According to PET-OMAD-S (machine-learned potential), GeSi2 (Cm) (-2% [010] uniaxial strain) has an E(ε) − E(0) of 3.336 meV per atom and an axial stress under uniaxial loading (tensile positive) of -2.596 GPa.